First-principles data

Within DFT (PBE), Ti3TaC4 (I4/mmm, no. 139) is found to have a D_calc of 7.40 g/cm³, a decomposition energy ΔE_d (compound minus competing phases) of -26 meV atom⁻¹, a cohesive energy of the solid of 7.76 eV/atom and a density of states at the Fermi level of 0.24 per eV per atom.
Within r2SCAN+rVV10, ReOCl2 (C2/m, no. 12) is found to have a D_calc of 6.08 g/cm³, a decomposition energy ΔE_d (compound minus competing phases) of 87 meV atom⁻¹, a cohesive energy of the solid of 4.48 eV/atom and a density of states at the Fermi level of 0.30 per eV per atom.
Within DFT (PBE), NbMnP (Pnma, no. 62) is found to have a D_calc of 7.47 g/cm³, a decomposition energy ΔE_d (compound minus competing phases) of -54 meV atom⁻¹, a cohesive energy of the solid of 5.64 eV/atom and a density of states at the Fermi level of 0.78 per eV per atom.
Er2Re3Si3 (I4/m, no. 87) was studied in DFT (r2SCAN), where its D_calc equals 12.40 g/cm³, its decomposition energy ΔE_d (compound minus competing phases) equals 276 meV atom⁻¹ and its density of states at the Fermi level equals 0.62 per eV per atom.
Within DFT (r2SCAN), Al3PSe3 (Amm2) is found to have a D_calc of 3.54 g/cm³ and a cohesive energy of the solid of 4.03 eV/atom.
SrInGaH2 (P3m1, no. 156) was studied in DFT (r2SCAN), where its D_calc equals 5.15 g/cm³, its decomposition energy ΔE_d (compound minus competing phases) equals 16 meV atom⁻¹, its cohesive energy of the solid equals 2.78 eV/atom and its density of states at the Fermi level equals 0.04 per eV per atom.
Within DFT (r2SCAN), HfNiIr2 (Cmcm, no. 63) is found to have a D_calc of 17.66 g/cm³, a decomposition energy ΔE_d (compound minus competing phases) of 54 meV atom⁻¹, a cohesive energy of the solid of 6.99 eV/atom and a density of states at the Fermi level of 0.73 per eV per atom.
Rb2CdI4 (Fd-3m) was studied in r2SCAN+rVV10, where its D_calc equals 3.88 g/cm³, its decomposition energy ΔE_d (compound minus competing phases) equals 70 meV atom⁻¹ and its cohesive energy of the solid equals 2.48 eV/atom.
ordered Mg0.5Cd0.5Te (I-42d, no. 122) was studied in DFT (PBE), where its D_calc equals 4.61 g/cm³, its decomposition energy ΔE_d (compound minus competing phases) equals 3 meV atom⁻¹ and its cohesive energy of the solid equals 2.44 eV/atom.
LuFeSi (Pnma, no. 62) was studied in DFT (r2SCAN), where its D_calc equals 8.51 g/cm³, its decomposition energy ΔE_d (compound minus competing phases) equals 28 meV atom⁻¹, its cohesive energy of the solid equals 5.10 eV/atom and its density of states at the Fermi level equals 0.63 per eV per atom.
In experiments on CsYZnSe3 (Cmcm), the density is 4.864 g/cm³ (orthorhombic, 153 K, calculated from lattice parameters, X-ray). Within DFT (r2SCAN), CsYZnSe3 (Cmcm, no. 63) is found to have a D_calc of 4.75 g/cm³, a decomposition energy ΔE_d (compound minus competing phases) of -32 meV atom⁻¹ and a cohesive energy of the solid of 3.98 eV/atom.
Ba2Ni3C6 (P-3m1, no. 164) was studied in r2SCAN+rVV10, where its D_calc equals 5.30 g/cm³, its cohesive energy of the solid equals 6.03 eV/atom and its density of states at the Fermi level equals 0.35 per eV per atom.
Mn2OBr2 (I-4m2, no. 119) was studied in r2SCAN+U, where its D_calc equals 4.07 g/cm³ and its decomposition energy ΔE_d (compound minus competing phases) equals 99 meV atom⁻¹.
Within hybrid DFT (HSE06), Cs2FeF7 (I4/mmm, no. 139) is found to have a D_calc of 3.84 g/cm³.
In experiments on BeO (P42/mnm), the density is 2.69 g/cm³ (β, tetragonal, theoretical density, high-temperature phase). In experiments on BeO (P63mc), the cohesive energy is 6.073 eV per atom (heats of formation). Within DFT (PBE), BeO (P42/mnm) is found to have a D_calc of 2.85 g/cm³, a decomposition energy ΔE_d (compound minus competing phases) of 11 meV atom⁻¹ and a cohesive energy of the solid of 6.15 eV/atom.
PbZrF8 (Pc) was studied in DFT (r2SCAN), where its D_calc equals 6.08 g/cm³, its decomposition energy ΔE_d (compound minus competing phases) equals 13 meV atom⁻¹ and its cohesive energy of the solid equals 4.59 eV/atom.